DFT results

| Compound | Symmetry | Case | Functional | Remark | Result |
|---|---|---|---|---|---|
| MgO | Fm-3m | Fe on Mg's site, with the pure elements as reservoirs | HSE | a hybrid suits this metal reservoir poorly; not checked against measurements | E$_{form}$ (E$_F$ at midgap) 2.57 eV; energetically most favorable charge state, Fermi level halfway between VBM and CBM 0.00 e; energy of formation for net charge +2 with the electron chemical potential at the VBM -0.51 eV; energy of formation for net charge +1 with the electron chemical potential at the VBM -0.38 eV; energy of formation for net charge 0 with the electron chemical potential at the VBM 2.57 eV; energy of formation for net charge -1 with the electron chemical potential at the VBM 8.61 eV |
| diamond-cubic Ge | Fd-3m | substitutional Ta dopant, charge state -1, 2 unpaired electrons, free-carrier scattering neglected, defect concentration 1 × 10²⁰ cm⁻³ | PBEsol (partly with r2SCAN force constants) + T-matrix and Boltzmann transport | the same calculation in r2SCAN missed its lab check on dopants that give free carriers; leaves out scattering by the defect's spin or reorientation; from a small supercell, whose images affect the defect strongly; the host's gap nearly or wholly closes in this functional; sensitive to a small gap between the defect's levels | loss of lattice thermal conductivity (LTC) at 300 K 47 %; additional thermal resistivity at 300 K 18 m K/kW |
| bare Cu(111) slab | - | tetrakis(dimethylamido)hafnium adsorbed on a full inhibitor layer of ethanol (bound by EtOH → C2H5O* + ½ H2; 4.7 per nm²), less one molecule per cell,, 1.48 nm² supercell | r2SCAN+rVV10 | not checked against measurements; the inhibitors move aside, over an unknown barrier | energy change on adsorption of the intact molecule (negative if bound) -0.99 eV |
| m-HfO$_2$ | - | substitutional vanadium on the Hf site, total magnetic moment 1 μB for q = 0 and 2 μB for q = -1 | HISS | the host also self-traps holes; such values missed their lab check | vertical PL energy, valence band hole captured by the defect at q = -1 1.44 eV; vertical valence-band-to-defect transition energy, initial charge 0 3.91 eV |